Calculated properties

Calculations on W3Si2 (space group P4/mbm) with SG4 yield an electronic density of states near the Fermi level (within about 0.2 eV) of 0.560 states/eV per atom, a shear modulus (VRH average) of 89.92 GPa, a Hill-averaged Young's modulus of 242.8 GPa, a C11 of 346.9 GPa, a C12 of 246.5 GPa and a C13 of 227.6 GPa.
With WC, we obtain for CaMgCu2P2 (space group P-3m1) an electronic density of states near the Fermi level (within about 0.2 eV) of 0.089 states/eV per atom.
Calculations on HgZr2Mo (space group P4/mmm) (using the MgZr2Mo cell parameters) with revTPSS yield an electronic density of states near the Fermi level (within about 0.2 eV) of 0.823 states/eV per atom and a mean carrier speed at the Fermi energy of 3.685 10⁵ m/s.
With WC, we obtain for RhGa2 (space group Fm-3m) an electronic density of states near the Fermi level (within about 0.2 eV) of 0.484 states/eV per atom and a mean carrier speed at the Fermi energy of 8.276 10⁵ m/s.
Calculations on TiMoMn4 (space group F-43m) (ε_biax = +0.8% in the (001) plane) with r²SCAN (remark: doubtful: the average over energy may be far from the value at the Fermi level itself, and can even change the other way) yield an electronic density of states near the Fermi level (within about 0.2 eV) of 1.457 states/eV per atom.
Calculations on Ca2Ni3 (space group P-3m1) with GGA-PBEsol yield an electronic density of states near the Fermi level (within about 0.2 eV) of 0.852 states/eV per atom, a shear modulus (VRH average) of 23.22 GPa, a Hill-averaged Young's modulus of 59.11 GPa, a C11 of 137.9 GPa, a C12 of 45.05 GPa and a C13 of 9.35 GPa.
With TASK, we obtain for HfWSe4 (space group P2/m) (ε_biax = +2.25% in the (001) plane) an electronic density of states near the Fermi level (within about 0.2 eV) of 0.564 states/eV per atom.
With GGA-PBEsol, we obtain for Mn3CP (space group Cmcm) an electronic density of states near the Fermi level (within about 0.2 eV) of 0.574 states/eV per atom, a spin polarization near the Fermi level of -15.64 % and a largest on-site spin moment of 1.875 Bohr magnetons.
With WC, we obtain for CaPt2AlSn (space group P4/nmm) (under uniaxial strain of -1% in the [110] direction) an electronic density of states near the Fermi level (within about 0.2 eV) of 0.564 states/eV per atom.
With r²SCAN, we obtain for Zr6CuSn (space group Pm-3) an electronic density of states near the Fermi level (within about 0.2 eV) of 0.683 states/eV per atom.
With HISS, we obtain for TaRuCoCu (space group Pmmm) an electronic density of states near the Fermi level (within about 0.2 eV) of 0.326 states/eV per atom, a spin polarization near the Fermi level of 15.60 % and a largest on-site spin moment of 1.844 Bohr magnetons.
With GGA-PBEsol, we obtain for FePtNi4 (space group Cmmm) (under biaxial strain of +4.5% in the (100) plane, other dimensions fixed) an electronic density of states near the Fermi level (within about 0.2 eV) of 1.093 states/eV per atom, a spin polarization near the Fermi level of -67.74 %, a largest on-site spin moment of 3.005 Bohr magnetons, an E(ε) − E(0) of 61.75 meV atom⁻¹ and a mean in-plane stress σ_∥ (positive = tensile) of 17.35 GPa.